Simulation summary

formula  space group  method  formation energy referenced to the C2/m phases of Ba2PdPtH8 and Sr2PdPtH8 [meV/atom]
monoclinic PtPdSrBaH8  Cm  RPA@r2SCAN  2.042